- gamma-MoC: r²SCAN, at 300 K with vibrations mean atomic volume at room temperature (r²SCAN, lattice vibrations included) 10.42 Å³ per atom